formula & system & functional & remark & segregation energy of the defect from the TiSi2 lattice interior (negative = trapped at the boundary) [eV] \\
\hline
diffusion of the interstitial H along the (011) twin boundary in C54 TiSi2 & in the a<b<c setting & DFT-PBEsol & not checked against measurements & -0.48 \\